First-principles data

crystal & space group & method & computed band gap [eV] \\
\hline
ScLu2TaO7 & Cmcm & HSE06 & 4.55 \\